First-principles data

Q: What does DD-r2SCANH with spin-orbit coupling give for KBiS2 (space group R-3m)?
A: The DD-r²SCANH E_g(min. direct) − E_g(fundamental) is 0.29 eV.

Q: What does DD-r2SCANH with spin-orbit coupling give for Be2PbSnP4 (space group I-4)?
A: The DD-r²SCANH E_g(min. direct) − E_g(fundamental) is 0.34 eV.

Task: estimate the DD-r2SCANH with spin-orbit coupling result for Ge2SiSe6 (space group Ibam).
Answer: DD-r²SCANH E_g(min. direct) − E_g(fundamental) 0.20 eV

Q: What does DD-r2SCANH with spin-orbit coupling give for SbAsSe3 (space group Pnma, #62)?
A: The DD-r²SCANH E_g(min. direct) − E_g(fundamental) is 0.05 eV.

Q: What does DD-r2SCANH with spin-orbit coupling give for SiTeS (space group P2_1/c, #14)?
A: The DD-r²SCANH E_g(min. direct) − E_g(fundamental) is 0.08 eV.

Task: estimate the DD-r2SCANH with spin-orbit coupling result for Cd4ZnSe5 (space group I-4).
Answer: DD-r²SCANH E_g(min. direct) − E_g(fundamental) 0.00 eV

Q: What does DD-r2SCANH with spin-orbit coupling give for Cs3Ca2I2Cl5 (space group I4/mmm, #139)?
A: The DD-r²SCANH E_g(min. direct) − E_g(fundamental) is 0.00 eV.

Task: estimate the DD-r2SCANH with spin-orbit coupling result for KBiO2 (space group C2/c, #15).
Answer: DD-r²SCANH E_g(min. direct) − E_g(fundamental) 0.00 eV

Task: estimate the DD-r2SCANH with spin-orbit coupling result for pyrite-type magnesium ditelluride (space group Pa-3, #205).
Answer: DD-r²SCANH E_g(min. direct) − E_g(fundamental) 0.00 eV

Task: estimate the DD-r2SCANH with spin-orbit coupling result for Cu2BeSiSe4 (space group I-4).
Answer: DD-r²SCANH E_g(min. direct) − E_g(fundamental) 0.00 eV

Q: What does DD-r2SCANH with spin-orbit coupling give for Na2GeSe3 (space group P21/c)?
A: The DD-r²SCANH E_g(min. direct) − E_g(fundamental) is 0.00 eV.

Q: What does DD-r2SCANH with spin-orbit coupling give for 1T-zirconium disulphide (space group P-3m1, #164)?
A: The DD-r²SCANH E_g(min. direct) − E_g(fundamental) is 0.66 eV.